Computed values

Task: estimate the r²SCAN+rVV10 result for PhSH adsorbed on Ru(0001), with a full layer of H in fcc hollows (molecular adsorbate, areal density 0.99 nm⁻²).
Answer: d_min(S_ads···Ru_surf), nonbonded 3.59 Å